TaTeCl₉ [P-1]; r2SCAN+rVV10; gap slope with pressure -93.7 meV/GPa; calculated gap slope with log volume 1.23 eV; calculated least direct gap slope with log volume 0.99 eV; hydrostatic bulk modulus 13.1 GPa
BiAuO3 [Pnma]; r2SCAN+rVV10; formation energy -0.77 eV/atom
Mg₆PtAg [R-3m]; r²SCAN (remark: metallic, and in good metals electrons carry most of the heat); bulk over shear modulus 2.35; longitudinal sound speed 4.53 km/s; transverse sound speed 2.36 km/s; mean sound speed 2.64 km/s; Debye temperature 298 K; minimum lattice thermal conductivity 0.74 W/(m K)
UTeI [Pmmn]; r2SCAN+rVV10; mean Bader charge (U) 1.76 e; mean Bader charge (Te) -1.13 e; mean Bader charge (I) -0.62 e
Zn₂Ga₈Sn [Cmmm]; r²SCAN; nearest neighbours (Ga–Ga) 2.57 Å; nearest neighbours (Zn–Ga) 2.61 Å; nearest neighbours (Ga–Sn) 2.95 Å
Ag₂CuMnO₄ [P2/m]; r2SCAN+U; Neel temperature 47 K; mean field temperature 98 K; Curie Weiss temperature 89 K; magnon bandwidth 39 meV; fastest magnon speed 1.3 km/s; slowest magnon speed 1.0 km/s
PtZnSb [F-43m]; r²SCAN; interband ε2 (3 eV) 15; interband ε2 (5 eV) 5.6
HfMoAs₄ [Cm]; r²SCAN; elastic constant (C11) 312 GPa; elastic constant (C12) 50.1 GPa; elastic constant (C13) 68.8 GPa; elastic constant (C22) 217 GPa; elastic constant (C23) 76.3 GPa; elastic constant (C33) 240 GPa